GGA-PBEsol predicts that the (110) surface of CoAg2Al2 in I4mm (14.6 Å film) has an E_vac − E_F of 4.68 eV.

r²SCAN gives the (110) surface of Ti2Ni in I4/mmm (t_film = 12.6 Å) an E_vac − E_F of 3.94 eV.

r²SCAN predicts that a (010) slab of Ni5Al (thickness ≈ 11 Å, indexed as {110} in the underlying cubic cell, Pt substituted for the outermost Ni) (remark: doubtful) has an E_vac − E_F of 5.11 eV.

HSE03 predicts that a (110) slab of K2NaZnF6 (approximately 9 Å thick, with Br on the outermost F sites) (remark: doubtful) has an E_vac − E_F of 6.49 eV.